According to an independent-particle absorption spectrum (r²SCAN, shifted to HSE06's gap), elpasolite Cs2KAlF6 (space group Fm-3m) (gap: HSE06, wavelength: 193, thickness: 500) has a calculated absorption onset relative to the band gap of 0.31 eV, a polarization anisotropy of the absorption onset of 0.00 eV, an abs. coeff. (193 nm) of 0.00 per μm, a theoretical maximum solar cell efficiency for a film 500 nm thick of 0.0 %, a RI at 193 nm of 1.56 and a double refraction for 193 nm light of 0.000. At the an independent-particle absorption spectrum (r²SCAN, shifted to HSE06's gap) level, sodium hexafluoroantimonate (space group Fm-3m) (gap: HSE06, wavelength: 589, thickness: 500) shows a calculated absorption onset relative to the band gap of 0.71 eV, a polarization anisotropy of the absorption onset of 0.00 eV, an abs. coeff. (589 nm) of 0.00 per μm, a theoretical maximum solar cell efficiency for a film 500 nm thick of 0.0 %, a RI at 589 nm of 1.33 and a double refraction for 589 nm light of 0.000. According to r²SCAN+rVV10, Ba2BiCl (space group R-3m) (gap: own, wavelength: 2000, thickness: 500) has a calculated absorption onset relative to the band gap of 0.16 eV, a calculated Kane energy E_P of the lowest direct interband transition of 0.72 eV, a polarization anisotropy of the absorption onset of 0.23 eV, an abs. coeff. (2000 nm) of 0.00 per μm, a theoretical maximum solar cell efficiency for a film 500 nm thick of 26.2 % and a RI at 2000 nm of 2.86.